First-principles data

Formula & Symmetry & Method & Result \\
\hline
NaAcTe₂ & R3̄m, No. 166 & r2SCAN+rVV10 & ⟨q_Bader⟩(Na) 0.86 e; ⟨q_Bader⟩(Ac) 1.91 e; ⟨q_Bader⟩(Te) -1.39 e \\
La₂Cu₅Au₅ & Pmmm, No. 47 & r²SCAN & ⟨q_Bader⟩(La) 1.67 e; ⟨q_Bader⟩(Cu) 0.04 e; ⟨q_Bader⟩(Au) -0.70 e \\
Pd2RhSb & P4/mmm & r²SCAN & ⟨q_Bader⟩(Pd) -0.22 e; ⟨q_Bader⟩(Rh) -0.25 e; ⟨q_Bader⟩(Sb) 0.68 e \\
Ba₂Ni₂Cu & R3̄m, No. 166 & r2SCAN+rVV10 & ⟨q_Bader⟩(Ba) 0.67 e; ⟨q_Bader⟩(Ni) -0.49 e; ⟨q_Bader⟩(Cu) -0.37 e \\
Sn4Te3S & R-3m & r2SCAN+rVV10 & ⟨q_Bader⟩(Sn) 0.78 e; ⟨q_Bader⟩(Te) -0.69 e; ⟨q_Bader⟩(S) -1.02 e \\
IrPt2Cu & Cmmm & r²SCAN & ⟨q_Bader⟩(Ir) 0.00 e; ⟨q_Bader⟩(Pt) -0.22 e; ⟨q_Bader⟩(Cu) 0.45 e \\
BiMg₂O₂(PO₄) & Cmcm, No. 63 & r²SCAN & ⟨q_Bader⟩(Bi) 1.91 e; ⟨q_Bader⟩(Mg) 1.77 e; ⟨q_Bader⟩(P) 3.89 e; ⟨q_Bader⟩(O) -1.56 e \\
Cu₆MnCm₄S₁₀ & P1̄, No. 2 & r²SCAN & ⟨q_Bader⟩(Cu) 0.47 e; ⟨q_Bader⟩(Mn) 1.26 e; ⟨q_Bader⟩(Cm) 1.84 e; ⟨q_Bader⟩(S) -1.14 e \\
BaSrInNbO₆ & F4̄3m, No. 216 & r²SCAN & ⟨q_Bader⟩(Ba) 1.59 e; ⟨q_Bader⟩(Sr) 1.66 e; ⟨q_Bader⟩(In) 1.99 e; ⟨q_Bader⟩(Nb) 2.86 e; ⟨q_Bader⟩(O) -1.35 e \\
YCoGa₃Ge & I4mm, No. 107 & r²SCAN & ⟨q_Bader⟩(Y) 1.62 e; ⟨q_Bader⟩(Co) -0.68 e; ⟨q_Bader⟩(Ga) 0.00 e; ⟨q_Bader⟩(Ge) -0.94 e \\
C5H7Cl2N5O & Pnma & r2SCAN+rVV10 & ⟨q_Bader⟩(C) 1.21 e; ⟨q_Bader⟩(H) 0.49 e; ⟨q_Bader⟩(O) -1.23 e; ⟨q_Bader⟩(N) -1.34 e; ⟨q_Bader⟩(Cl) -0.77 e \\
TiCoNiGe & I4̄m2, No. 119 & r²SCAN & ⟨q_Bader⟩(Ti) 1.36 e; ⟨q_Bader⟩(Co) -0.45 e; ⟨q_Bader⟩(Ni) -0.50 e; ⟨q_Bader⟩(Ge) -0.42 e \\
C₂H₅N₃OS & P2₁/c, No. 14 & r2SCAN+rVV10 & ⟨q_Bader⟩(C) 1.21 e; ⟨q_Bader⟩(H) 0.42 e; ⟨q_Bader⟩(O) -1.26 e; ⟨q_Bader⟩(N) -1.04 e; ⟨q_Bader⟩(S) -0.15 e \\
Co₂P₃O₁₀ & C2/c, No. 15 & r2SCAN+U & ⟨q_Bader⟩(Co) 1.66 e; ⟨q_Bader⟩(P) 3.89 e; ⟨q_Bader⟩(O) -1.50 e \\
Ca3Ag2Ga7 & R-3m & r²SCAN & ⟨q_Bader⟩(Ca) 1.34 e; ⟨q_Bader⟩(Ag) -0.52 e; ⟨q_Bader⟩(Ga) -0.42 e \\
Cm₂Cu₂I & P6̄m2, No. 187 & r2SCAN+rVV10 & ⟨q_Bader⟩(Cm) 1.28 e; ⟨q_Bader⟩(Cu) -0.88 e; ⟨q_Bader⟩(I) -0.81 e \\
Na₄AuSn & Fmmm, No. 69 & r²SCAN & ⟨q_Bader⟩(Na) 0.76 e; ⟨q_Bader⟩(Au) -1.17 e; ⟨q_Bader⟩(Sn) -1.86 e \\
PtRh₅Te₈ & F4̄3m, No. 216 & r²SCAN & ⟨q_Bader⟩(Pt) -0.53 e; ⟨q_Bader⟩(Rh) -0.22 e; ⟨q_Bader⟩(Te) 0.20 e \\
SrNb₂V₂O₁₁ & Cm, No. 8 & r²SCAN & ⟨q_Bader⟩(Sr) 1.70 e; ⟨q_Bader⟩(Nb) 2.95 e; ⟨q_Bader⟩(V) 2.28 e; ⟨q_Bader⟩(O) -1.11 e \\
CoSbSe & Pmn21 & r²SCAN & ⟨q_Bader⟩(Co) 0.13 e; ⟨q_Bader⟩(Sb) 0.43 e; ⟨q_Bader⟩(Se) -0.56 e \\
Ba₂Au₄InBi₃ & P4̄m2, No. 115 & r2SCAN+rVV10 & ⟨q_Bader⟩(Ba) 1.33 e; ⟨q_Bader⟩(Au) -0.83 e; ⟨q_Bader⟩(In) 0.33 e; ⟨q_Bader⟩(Bi) 0.11 e \\
Ca₂SeF₂ & I4/mmm, No. 139 & r²SCAN & ⟨q_Bader⟩(Ca) 1.60 e; ⟨q_Bader⟩(Se) -1.50 e; ⟨q_Bader⟩(F) -0.85 e \\
YCuGe & P63/mmc & r²SCAN & ⟨q_Bader⟩(Y) 1.74 e; ⟨q_Bader⟩(Cu) -0.50 e; ⟨q_Bader⟩(Ge) -1.24 e \\
C11H10Cl2N2O4 & P-1 & r2SCAN+rVV10 & ⟨q_Bader⟩(C) 0.42 e; ⟨q_Bader⟩(H) 0.23 e; ⟨q_Bader⟩(O) -1.24 e; ⟨q_Bader⟩(N) -0.76 e; ⟨q_Bader⟩(Cl) -0.23 e \\